Computed values

monoclinic hafnium dioxide (space group No. 14), Sn_Hf–N_O center, charge +2, spin 1/2, on the O site with 3 Hf at a mean 2.08 Å, about C1 symmetry, nucleus: O with 3 Hf at 2.05 to 2.11 Å, 2.71 Å from the atom with the most spin | PBEsol on HSE06 geometries | isotropic hyperfine parameter a for ¹⁷O -7.84 MHz | ¹⁷O anisotropic HFCC A_aniso (A∥ = A_iso + 2A_aniso) -6.32 MHz | nuclear quadrupole coupling constant of ¹⁷O -0.71 MHz | Voronoi atomic spin population ρ 0.039 electrons
alpha-Al2O3 (space group R-3c), Ir on Al's site, charge +3, spin 3/2, about C3 symmetry, nucleus: O with 3 Al at 1.92 to 2.15 Å and 1 Ir at 1.94 Å, 1.94 Å from the atom with the most spin, mean of 3 alike | r²SCAN on HSE06 geometries (remark: in a test radical the isotropic part was over 25% off the all-electron value) | isotropic hyperfine parameter a for ¹⁷O -4.51 MHz | ¹⁷O anisotropic HFCC A_aniso (A∥ = A_iso + 2A_aniso) -3.75 MHz